Computed values

| Compound | Space group | Case | Method | Remark | Result |
|---|---|---|---|---|---|
| monoclinic BaBi2 intermetallic | No. 11 | compare: mixture | LDA | - | V_LDA 34.67 A^3/atom; E_f (LDA) -0.726 eV atom⁻¹ |
| tetragonal Ag2MgGeSe4 | No. 82 | - | phonons at Γ and the response to a field (r2SCAN) | - | DC dielectric constant specified in the AMSET settings 9.7; effective phonon energy for polar optical scattering 21 meV |
| rhombohedral CdGaSbTe | No. 160 | - | AMSET without the carriers' screening of phonons (r2SCAN's bands fitted to HSE06's, with spin-orbit coupling) | - | Fröhlich scattering fraction for electrons in the impurity-free crystal at 300 K 93 %; n-type power factor anisotropy at 300 K (AMSET, best-axis peak over worst-axis value at the same doping) 2.3; AMSET-calculated best-axis power factor (PF) at 300 K, maximized over electron concentration 9.0 μW/(cm K²); n-type electrical conductivity from AMSET at a carrier density of 10¹⁹ cm⁻³ and T = 300 K 1749 S/cm; μe (n = 10¹⁹ cm⁻³, 300 K, AMSET) 1091 cm² V⁻¹ s⁻¹ |
| tetragonal zinc beryllium telluride (Zn3BeTe4) | No. 121 | - | a fit to the RPA's screening (on r2SCAN's bands) | - | range-separation parameter of the model dielectric function 1.18 Å⁻¹ |
| kaolinite (Al2Si2O5(OH)4) | - | - | HSE | - | theoretical Eg^dir 7.17 eV |
| cubic strontium cadmium oxide (Sr3CdO4) | No. 221 | - | r2SCANh | - | theoretical Eg^dir 2.01 eV; volumetric mass density 5.69 g/cm3; E_hull (compound itself excluded from the hull) 41 meV atom⁻¹ |
| tetragonal HgCd2 intermetallic | No. 139 | - | r²SCAN | - | volume per atom 22.8 A^3/atom |
| tetragonal Zn2SiTe4 | No. 82 | - | HSE | - | theoretical Eg^dir 1.80 eV; theoretical band-gap energy (incl. SOC) 1.32 eV |
| ThSb2 | P4/nmm | - | r²SCAN | - | ħω_p (r²SCAN) 4.46 eV; r2SCAN square-wire resistivity ρ (w = 8 nm, T = 300 K) 42.4 μΩ·cm; r2SCAN electron-phonon resistivity at 77 K in the Ziman approximation 4.54 μΩ·cm; Drude relaxation time at 300 K (r2SCAN) 10.8 fs; phonon-limited temperature coefficient of resistivity α (r2SCAN, 300 K) 0.346 % per K; resistivity anisotropy ρ_max/ρ_min 2.39 |
| orthorhombic cesium zinc gallium fluoride (CsZnGaF6) | No. 74 | - | r2SCAN0 | - | theoretical VBM–CBM gap 7.85 eV |
| monoclinic strontium tungsten nitride (Sr2W2N5) | No. 12 | - | r²SCAN | - | formation energy from the elements -0.92 eV atom⁻¹ |
| LaSiBO5 | P3121 | - | r²SCAN | - | formation energy from the elements -3.25 eV atom⁻¹ |
| orthorhombic In3SbTe2 (IST) | No. 71 | - | r2SCAN+rVV10 | - | magnetic moment per atom 0.00 μ_B/atom |
| C49 hafnium disilicide | - | - | the bands' velocities (r2SCAN, with PBEsol's spin-orbit correction) | - | ωp (r2SCAN + SOC correction, if any) 3.85 eV |
| Mg3HgTe4 | P-43m | - | HSE | - | HSE06 lattice thermal conductivity in the a direction at 300 K from the phonon BTE 3.01 W m⁻¹ K⁻¹; bb component of the lattice thermal conductivity tensor at 300 K (BTE with HSE06 force constants) 3.01 W m⁻¹ K⁻¹; lattice thermal cond. κ_latt ∥ c (T = 300 K, HSE06, Boltzmann eq.) 3.01 W m⁻¹ K⁻¹; MFP below which phonons contribute 50% of κ_lat at 300 K (HSE06, BTE) 48.9 nm; direction-averaged LTC in the isotopically pure limit at 300 K (phonon BTE at the HSE06 level) 3.07 W m⁻¹ K⁻¹; Γ_4ph/Γ_total of heat-carrying modes (300 K, BTE, HSE06) 22.6 % |
| Ba2SnTe3 | Pnma | - | r2SCAN+rVV10 | - | formation energy from the elements -1.38 eV atom⁻¹ |
| tetragonal hafnium telluride (HfTe) | No. 129 | - | r²SCAN | - | formation energy from the elements -0.78 eV atom⁻¹ |
| orthorhombic calcium nickel germanide (CaNiGe2) | No. 63 | (131) surface plane, treated as non-magnetic | r²SCAN | - | work function 3.98 eV |
| MgHgSi2As4 | I-4 | - | r2SCAN, Reuss's bound at 300 K | - | r2SCAN Reuss-averaged bulk modulus at 300 K 65.0 GPa |
| MgHg2Se2S | Cmc21 | - | r2SCAN+rVV10 | - | K0 55 GPa |
| AgCd2GaSe4 | Cm | - | HSE | - | smallest HSE06 direct gap between the first and second conduction bands near the band edge (up to 5 eV) 1.35 eV |
| monoclinic KPd2Pb2 intermetallic | No. 12 | (201) surface plane | r²SCAN | - | work function 3.46 eV |
| tetragonal cesium palladium fluoride (Cs3PdF5) | No. 127 | - | r2SCAN+rVV10 | - | volume per atom 22.1 A^3/atom |
| Y4GeSi3 | Pmm2 | - | r²SCAN | - | theoretical VBM–CBM gap 0.00 eV |
| monoclinic sodium molybdenum nitride (Na3MoN3) | No. 9 | - | r²SCAN | - | magnetic moment per atom 0.00 μ_B/atom |
| NaPt4Cd8 | I4/mmm | - | r²SCAN | - | volume per atom 19.9 A^3/atom |
| tetragonal strontium titanium ruthenium oxide (Sr3TiRuO7) | No. 107 | - | r2SCAN+U | the magnetic order is undecided | magnetic moment per atom 0.17 μ_B/atom |
| orthorhombic Y4GeTe3(010) surface | No. 65 | - | r2SCAN+rVV10 | - | surface energy per unit area 0.71 J/m2 |
| hexagonal niobium chromium germanide (NbCrGe) | No. 189 | treated as non-magnetic | r2SCAN+rVV10 | - | formation energy from the elements -0.25 eV atom⁻¹ |
| orthorhombic potassium thallium sulfide (KTlS3) | No. 36 | - | r2SCAN+rVV10 | - | theoretical Eg^dir 1.32 eV |
| ZnAlSbTe | R3m | - | HSE | - | HSE06 lattice thermal conductivity in the a direction at 300 K from the phonon BTE 16.01 W m⁻¹ K⁻¹; bb component of the lattice thermal conductivity tensor at 300 K (BTE with HSE06 force constants) 16.01 W m⁻¹ K⁻¹; lattice thermal cond. κ_latt ∥ c (T = 300 K, HSE06, Boltzmann eq.) 14.22 W m⁻¹ K⁻¹; MFP below which phonons contribute 50% of κ_lat at 300 K (HSE06, BTE) 93.3 nm; direction-averaged LTC in the isotopically pure limit at 300 K (phonon BTE at the HSE06 level) 16.02 W m⁻¹ K⁻¹; Γ_4ph/Γ_total of heat-carrying modes (300 K, BTE, HSE06) 14.9 % |
| MgCd2ZnSe4 | I-42m | temperature: 600, bands: hse06, carriers: electrons, doping: 19 | strained cells' levels (r2SCAN, without spin-orbit coupling) | - | conduction-band deformation potential 4.2 eV |